DFT results

Zr3TiV4Ge4 (I4mm) | PET-MAD-S 1.6 (machine-learned potential) | formation energy from the elements -0.71 eV/atom
NaZnAs (P-6m2) | DFT-HSE06 | theoretical minimum direct energy gap 1.013 eV
TaHfSi2P2 (P4mm), at the lattice parameters of TaNbSi2P2 | vdW-DF-cx | DOS within ~0.2 eV of E_F 0.200 states/eV per atom
ZnCd3STe3 (Cm) | DFT-PBEsol | m_e* 0.07 m_0
HfSc3Ta4Ga4 (I4mm), -4.5% uniaxial strain along [100] | r²SCAN+D3(BJ)-ATM | V/N 18.4 Å^3/atom
Ni2AuGa (P4/mmm) | DFT-PBEsol | second-order elastic constant C44 110.4 GPa | unscreened plasma energy averaged over polarisation directions 2.485 eV | unscreened plasma energy in the basal plane 2.228 eV | c-axis Drude plasma frequency 2.931 eV | product of resistivity and electron mean free path, averaged over directions 31.24 10⁻¹⁶ Ω m² | bulk resistivity × MFP, basal plane 36.35 10⁻¹⁶ Ω m²
Ag2AlBS4 (I-4), -1.5% isotropic strain within the (001) plane | PBEsol0 | theoretical energy gap 3.86 eV
BaGeF4 (P4/mmm) | DFT-PBEsol | formation energy from the elements -2.88 eV/atom
Hg2Zn3SSe4 (R3m) | DFT-HSE06 | theoretical minimum direct energy gap 0.818 eV | m_h* (harmonic average over directions) 0.266 m_0
CdTi2C (Cm) | DFT-PBEsol | a-axis lattice constant 5.307 angstrom | b 3.063 angstrom | c-axis lattice parameter 7.384 angstrom | crystallographic density D_x 6.273 g/cc | average nearest-neighbor distance ⟨d_NN⟩ 2.325 angstrom | average bond length from Cd to its 12 closest atoms 3.050 angstrom
Cd2SnSiAs4 (I-4) | TASK | m_e* 0.07 m_0
ZrTiCu (I4mm) | DFT (LDA) | DOS within ~0.2 eV of E_F 0.641 states/eV per atom | mean Fermi velocity ⟨v_F⟩ 3.439 10⁵ m/s
Ag3Si2 (R-3m) | AM05 | DOS within ~0.2 eV of E_F 0.283 states/eV per atom
Li5Br4F (R-3m) | AM05 | theoretical minimum direct energy gap 4.466 eV
Rb2TiBr2Cl4 (I4/mmm) | DFT-PBEsol | static relative permittivity 9.1
LiZrPtGa (F-43m), +1.5% isotropic strain within the (001) plane | optB88-vdW | E(ε) − E(0) 3.109 meV per atom | mean in-plane normal stress in the tension-positive convention 2.154 GPa
Mg2CdZn2Te5 (I-4m2) | DFT-HSE06 | elastic Debye temperature θ_D 197.5 K
ZrNbCr4 (F-43m) | MACE-MPA-0 (machine-learned potential) | lowest optical phonon frequency at Γ (imaginary shown as negative) 159.5 cm⁻¹
Li3Y6Al2In (Immm) | HSE12s | theoretical energy gap 0.00 eV
HfPt2B2 (I4/mmm) | DFT (LDA) | V/N 12.2 Å^3/atom
YInGaAlP4 (Pm) | optPBE-vdW | theoretical minimum direct energy gap 1.105 eV
SrNiSi2 (R-3m) | HISS | DOS within ~0.2 eV of E_F 0.236 states/eV per atom | mean Fermi velocity ⟨v_F⟩ 7.721 10⁵ m/s
SrSF6 (C2) | HISS+SOC | theoretical energy gap 7.19 eV
orthorhombic perovskite yttrium indate | DFT-PBEsol | compression modulus 157 GPa
HfZrTaNb5S12 (P1) | PET-MAD-S 1.6 (machine-learned potential) | V/N 21.2 Å^3/atom
NbPt2 (Immm) | DFT-r2SCAN | electron-phonon resistivity at 300 K 12.3 μΩ cm
D03 Fe3Ga | HISS | DOS within ~0.2 eV of E_F 0.243 states/eV per atom | spin polarization around the Fermi energy -16.65 % | maximum site-projected spin moment 3.296 μ_B; vs observed: ordered moment = 1.5 μB (for Fe, 298 K, site A)
LuInS2 (P63/mmc) | DFT-HSE06 | formation energy from the elements -1.53 eV/atom
Ti3NbSi2 (Cmmm) | MS1 (remark: doubtful: it includes the strain energy of another functional's geometry) | formation energy from the elements -0.49 eV/atom
LaPtSbO6 (P312), +1.6% biaxial strain in the (0001) plane | DFT-HSE06 | theoretical minimum direct energy gap 4.123 eV
YAlN2 (P3m1), -1.5% axial strain in the [1-100] direction | DD-RSH-CAM | theoretical energy gap 3.11 eV
HfZr3Al4 (Cm) | HSEsol | theoretical energy gap 0.00 eV